Simulation summary

V2Ni9Ga (P4/mmm) | GAM (remark: doubtful) | largest spin moment on one atom: 0.370 μB